DFT results

At the LAK on r2SCAN geometries level, an O atom (bonded to 1 In and 3 Zn; 3.05 Å from the defect) at two interstitial H from a split H2 (charge 0; as one H on metal and a hydroxyl; the metals nearest to either H are Zn at 1.7 Å, Zn at 1.7 Å, Zn at 2.3 Å, Ga at 2.4 Å and Ga at 2.6 Å) in reduced-density amorphous InGaZnO4 (ρ = 5.53 g cm⁻³) (remark: such values missed their lab check; a learned potential made the glass) shows a ¹⁷O quadrupolar coupling constant C_Q of 2.52 MHz.

At the HSE06 on r2SCAN geometries level, a Ga atom (bonded to 4 O; 2.54 Å from the defect) at an O vacancy (charge +2; the missing O was bonded to 2 Ga and 1 Zn; nearest metals Ga at 2.1 Å, Zn at 2.1 Å, Ga at 2.5 Å, Zn at 2.8 Å and Ga at 3.1 Å) in amorphous Ga-Zn mixed oxide with a molar Ga-to-Zn ratio of 2:1 (remark: such values missed their lab check; a learned potential made the glass; includes a lasting rearrangement of the glass) shows a ⁷¹Ga quadrupolar coupling constant C_Q of 23.3 MHz.

According to ωB97X-D3(BJ), the formation of IrH2(SiH3)(PF3)3 from IrH(PF3)3 and SiH4 by gas-phase oxidative addition has a q(Ir) (Hirshfeld, product) of -0.19 e.

According to optB88-vdW//rev-vdW-DF2, the reaction Rh(acac)(cod)* + O* → Rh(cyclo[CCH2CH2CHCHCH2CH2CH])(acac)* + OH* on Rh(211) precovered with 7.9 O per nm² (1.78 nm² cell, acac: acetylacetonate, cod: 1,5-cyclooctadiene) (remark: the same calculation in rev-vdW-DF2 missed its lab check on clean surfaces' barriers; the surface itself rearranges; the layer rearranges into a higher form than its reference, and a lower one may exist; the barrier may be too high, as the path starts above the reactants' lowest state) has an Ea relative to separately adsorbed reactants of 2.34 eV.

According to r2SCAN+rVV10, CO on GaAs(100)-(2×2) whose top layer is As dimers, each capped by one H (non-dissociative adsorption, θ = 0.78 nm⁻²) has a d_min(C_ads···Ga_surf), nonbonded of 3.54 Å and a largest change in C-O bond length on adsorption of 0.001 Å.

At the HSE06-D3(BJ) on r2SCAN+rVV10 geometries level, a parallel bilayer of CdI2-type ZnCl2 on HfS2 midway between AbC AbC and AbC BcA stacking (sites labeled bottom to top, uppercase for anions and lowercase for cations, strained to the same lattice parameter) (remark: not checked against measurements; sensitive to the layer spacing, which this method didn't relax) shows an E − E(AbC AbC) of 19.72 meV per unit cell.

At the LAK on r2SCAN geometries level, a Ga atom (bonded to 5 O; 3.91 Å from the defect) at interstitial H (charge -1; as H on metal; nearest metals Zn at 1.6 Å, Ga at 1.7 Å, Ga at 3.2 Å, Ga at 3.5 Å and Zn at 3.6 Å) in amorphous In-Ga-Zn oxide (In:Ga:Zn = 2:3:1) (remark: such values missed their lab check; a learned potential made the glass; usually not the lowest form at this charge; the sign means little, as η is near 1) shows a ⁷¹Ga quadrupolar coupling constant C_Q of -17.4 MHz.

At the r2SCAN+rVV10 level, polar orthorhombic (Pca21) Hf0.5Zr0.5O2 with Mg on 3.12% of the cation sites and compensating vacancies on 1.56% of the O sites ((001) film at +1% biaxial strain, one quasi-random Zr16Hf15MgO63 cell, uniform polarization reversal with the polar and spacer layers swapping roles) shows an average anion displacement relative to the cations of 0.528 Å and an effective charge per anion over the polarisation reversal path of -1.92 e.

According to r2SCAN+rVV10, a gain peak (mostly the O-H stretch of weakly hydrogen-bonded OH bonded to Si) in the infrared difference spectrum (after less before, reacting groups only, field normal to the surface, 20 cm-1 line width) of the step O-SiMe3* + GaMe3 → O-GaMe2* + SiMe4 (earlier: SiMe3(NMe2) binds at O-H and loses NMe2 as HNMe2) on α-cristobalite SiO2(101) with 4.9 single silanols per nm² (1.6 nm² cell) (remark: not checked against measurements; the product may have lower forms) has an IR band strength gained per cell, quoted for a single line with the same peak height of 12 km/mol.

According to HSE06, the point defect N(O) in hexagonal lanthanum oxide (net magnetization 1 μB (q = +2), 0 μB (q = +1)) (remark: one charge is never the lowest (negative U)) has a total mass-weighted distortion ΔQ (+2/+1) of 3.70 amu^½ Å and a ΔR_max between charge states +2 and +1 of 0.29 Å.

According to r2SCAN, an O atom (bonded to 4 In and 1 Zn at 2.08 to 2.43 Å) in amorphous In-Zn mixed oxide with a molar In-to-Zn ratio of 2:1 (sample 4, generated by quenching, no defect introduced) (remark: such values missed their lab check; a learned potential made the glass; the sign means little, as η is near 1) has a ¹⁷O quadrupolar coupling constant C_Q of 1.82 MHz and an EFG tensor asymmetry of 0.94.

According to ωB97X-D3(BJ), the reactant complex of the gas-phase abstraction Ru(EtCp)(dmpd) + F → Ru(cyclo[C(CHCH3)CHCHCHCH])(dmpd) + HF (doublet; dmpd: 2,4-dimethylpentadienyl) has a d(C–H) for the bond broken by the reaction of 1.10 Å, a MBO of the C–H bond that breaks in the reaction of 0.93, a d(F–H) for the bond formed by the reaction of 2.82 Å and a MBO of the F–H bond that forms in the reaction of 0.00.

At the HSE06 level, Ga/P co-substituted Hf0.5Zr0.5O2 (monoclinic, P21/c) with cation fractions of 3.12% and 3.12%, respectively (fully relaxed Hf15Zr15GaPO64 supercell, one special quasi-random structure) shows a mean strain-clamped static permittivity, electronic plus ionic of 18.4, a lowest principal low-frequency permittivity at constant strain, electronic plus ionic of 15.6, an ε2^S (static, ε1^S ≤ ε2^S ≤ ε3^S, principal values) of 18.9 and a largest eigenvalue of the static dielectric tensor at fixed strain of 20.7.

According to r2SCAN on HSE06 geometries, Cl(O)–Nb(Zr) in m-zirconia (charge 0, spin 1, on the O site with 3 Zr at a mean 2.09 Å, about C1 symmetry, nucleus: Cl with 1 Nb at 2.36 Å, 2 Zr at 2.44 to 2.62 Å and 3 O at 2.65 to 2.71 Å, part of the defect, 2.36 Å from the atom with the most spin) has a ³⁵Cl NQCC of 10.4 MHz and a N↑ − N↓ in the atom's Voronoi cell of 0.054 electrons.

At the LDA level, a CuInP2S6-type monolayer of AgScP2S6 (in a form with no polar shift, on its own relaxed lattice) (remark: not checked against measurements; it has no polar well) shows an energy difference ΔE vs. the polar structure of 0.0 meV per 10-atom cell.

According to r2SCAN, interfacial Pb in the Cu(111)/N-TiN(111) coincidence interface (N-terminated TiN) (area per solute 0.66 nm², supercell with 4:3 surface cells, rotation angle 30°, in-plane strains in TiN of -2.4% and -2.4%) (remark: not checked against measurements; an idealized interface, with no sites tried inside the TiN) has a ΔE_seg (free surface) for a solute moving from a bulk Cu substitutional site onto the Cu fracture surface, negative if bound of -2.37 eV.

According to HSE06 on r2SCAN geometries, an O atom (neighbours Ga at 1.84 Å (which has 4 O), Ga at 1.95 Å (5 O), Ga at 2.06 Å (5 O); 3.13 Å from the defect) at an O vacancy (charge 0; the missing O was bonded to 1 In, 1 Ga and 1 Zn; nearest metals Ga at 1.5 Å, In at 1.6 Å, Zn at 2.2 Å, Ga at 3.3 Å and Ga at 3.6 Å) in amorphous indium gallium zinc oxide with an atomic ratio of In:Ga:Zn = 1:4:1 (remark: such values missed their lab check; a learned potential made the glass) has a ¹⁷O quadrupolar coupling constant C_Q of 4.54 MHz and an EFG tensor asymmetry of 0.32.

According to RPBE//rev-vdW-DF2, the Mo3Si(110) surface reaction MoBr4* → MoBr3* + Br* (Si-terminated slab, 8.9 at./nm² of preadsorbed Si) (slab area 1.35 × 10⁻¹⁴ cm² per cell) (remark: an adsorbed state may be short-lived; the saddle has no imaginary mode on a rigid slab) has a reaction barrier measured from the adsorbed reactant of 0.00 eV.

At the r2SCAN molecular dynamics level, one impact of a neutral 25 eV Ar atom on initially bare TiN(100), after 2.8 exchanges per nm² of N for 3 Cl (incident along the normal, aimed at a point 0.1 Å from the highest Ti atom, on a line that passes 0.10 Å from Ti at the top and 0.09 Å from N 1.9 Å below the top, slab at 0 K, depths below the host's highest atom, negative above it) (remark: one trajectory, not a mean) shows a nearest-neighbor distance dNN of the projectile at 1.2 fs of 4.25 Å, a nearest-neighbor distance dNN of the projectile at 7.1 fs of 3.60 Å, a nearest-neighbor distance dNN of the projectile at 13 fs of 2.95 Å, a nearest-neighbor distance dNN of the projectile at 18.9 fs of 2.30 Å, a nearest-neighbor distance dNN of the projectile at 26.2 fs of 1.62 Å and a nearest-neighbor distance dNN of the projectile at 28.8 fs of 1.52 Å.

At the r2SCAN level, an O vacancy holding one H (charge -1; with two electrons trapped on metals) in amorphous In-Zn mixed oxide with a molar In-to-Zn ratio of 1:2 (remark: not checked against measurements; a learned potential made the glass; with the core hole its sign may differ; most sites may ionize in a larger cell; some sites include a lasting rearrangement of the glass; most sites are probably less stable than at charge +1) shows a spread (1σ) of the initial-state O 1s BE shift among 24 sites, each the average over O atoms within 4 Å of the defect, relative to the same atoms in the defect-free structure of 0.09 eV.

According to r2SCAN ΔSCF, an O atom (neighbours Ga at 1.87 Å (which has 4 O), Ga at 1.92 Å (5 O), Ga at 2.01 Å (5 O)) in amorphous In-Ga mixed oxide with a molar In-to-Ga ratio of 1:1 (sample 7, generated by quenching, no defect introduced) (remark: not checked against measurements; a learned potential made the glass) has an O 1s XPS binding energy shift vs. the mean over O atoms in the defect-free film of 0.47 eV.

According to HSE06, a V_O filled by one H in amorphous Sn-Zn-O, Sn:Zn = 1:1 (site average, EF at the conduction-band edge, referenced to ½O2 and ½H2) (remark: a learned potential made the glass; not checked against measurements; some of its traps are shallow in r2SCAN, and may ionise in a larger cell) has a formation energy at charge -1 of 4.05 eV.

According to PBEsol on r2SCAN geometries, rhodium interstitial in amorphous GeS2 (Fermi level in the centre of the gap) (remark: not checked against measurements; a learned potential made the glass; no lower charge was tried; the guest binds to a flaw of the glass in some cells) has a charge state with the lowest formation energy of -1 e.

At the rev-vdW-DF2 with HSE06 band edges level, the point defect O(i) in ordered Ga0.875Al0.125As (space group F-43m, No. 216) (ordered compound, μi set to the pure elements) (remark: a lower state may be missing; not checked against measurements) shows a formation energy for EF in the middle of the band gap of -1.57 eV and an equilibrium charge state for a mid-gap Fermi level of 0.00 e.

At the optB88-vdW//rev-vdW-DF2 level, adsorbed HCOOH → adsorbed HCOO + adsorbed H on Ru(0001) bearing 1.9 adsorbed chd per nm² (1.59 nm² cell, chd: 1,3-cyclohexadiene) (remark: the same calculation in rev-vdW-DF2 missed its lab check on clean surfaces' barriers; any barrier to entering the layer is left out) shows an energy of the activated complex relative to the reactant in the gas phase of -0.70 eV.

At the DD-PBE0 on HSE06 geometries level, Li(Al)–V(N) in wurtzite aluminum nitride (charge +2, spin 1/2, about Cs symmetry, nucleus: Al with 4 N at 1.87 to 1.88 Å, 1.88 Å from the atom with the most spin) shows a ²⁷Al nuclear quadrupole coupling constant (NQCC) of -2.41 MHz and a N↑ − N↓ in the atom's Voronoi cell of 0.000 electrons.

At the r2SCAN level, Mg(Si)–F(i) in 4H-silicon carbide (space group P63mc, No. 186) (at a hexagonal (h) Si lattice site, total spin moment 0 μB in the -1 charge state and 1 μB in the -2 charge state, a metastable rather than ground state in the -1 charge state) (remark: a lower electronic state was found; one charge is never the lowest (negative U); one vibration describes it poorly; such values missed their lab check) shows a mean number of phonons emitted (Huang–Rhys factor) on relaxing in charge state -1 from the charge -2 geometry of 25, an accepting-mode phonon energy ħΩ for charge state -1, along the -1/-2 configuration coordinate of 41 meV and an accepting-mode phonon energy ħΩ for charge state -2, along the -1/-2 configuration coordinate of 48 meV.

According to HISS, the point defect Ni(Ti) in rutile (titanium dioxide) (net magnetization 1 μB (q = +1), 0 μB (q = 0)) (remark: one charge is never the lowest (negative U); the spin is unsure; the same atoms are lower as another defect; a lower electronic state was found; depends on the cell's size; from an extrapolated curve; such barriers missed their lab check, and real ones can be far lower) has an activation barrier for capture of an electron at charge +1, Marcus model of 0.80 eV.

According to PBEsol on r2SCAN geometries, Li substituting for Ti in amorphous Ti47N33O20 (site-averaged) (remark: not checked against measurements; a learned potential made the glass) has a substitutional defect formation energy (bulk Li and bulk Ti reservoirs) of 1.39 eV.

According to harmonic transition-state theory on rev-vdW-DF2, the reaction SiClF* → SiF* + Cl* on Mo/Si-terminated tetragonal MoSi2(110) (remark: this method missed its lab check on barriers) has a log10 k_fwd (s⁻¹) at 200 °C of 11.3, a log10 k_fwd (s⁻¹) at 300 °C of 11.6, a log10 k_fwd (s⁻¹) at 400 °C of 11.8 and a log10 of the site-normalized backward rate constant in s⁻¹ at unit coverages, 300 °C of 9.3.

According to rev-vdW-DF2, SiN(C(CH3)(NCH(CH3)2))(CH(CH3)2) adsorbed on Ni/Si-terminated NiSi(010) (axes b < a < c) (remark: the surface itself rearranges) has a net atoms-in-molecules (AIM) charge of the adsorbate of -0.16 e, an adsorbate-induced work function change, one adsorbate per 1.73 nm² of -1.33 eV and a highest harmonic wavenumber of the adsorbate of 3161 cm^-1.

According to r2SCAN-D4//ωB97X-D3(BJ), the reaction Cr(CO)4(NH3)(g) + e⁻ → Cr(CO)3(NH3)⁻(g) + CO(g) (remark: not checked against measurements; the double hybrid and the other functionals disagree) has a thermochemical reaction threshold ΔE(0 K) of 0.86 eV.